{"compound": "gas-phase ion-pair formation e⁻ + TiCl3(NEt2) → TiCl3⁻ + NEt2⁺ (rearranged) + e⁻", "method": "r2SCAN-D4//ωB97X-D3(BJ)", "remark": "not checked against measurements", "0 K thermochemical limit for the reaction [eV]": 6.60}
{"compound": "cyclo[CH2CHCHCHCHCH] adsorbed on Mo/N-terminated β-Mo2N(001)", "method": "rev-vdW-DF2", "remark": "this method missed its lab check", "E_f (vs. CH4(g), H2(g)) [eV]": 4.04}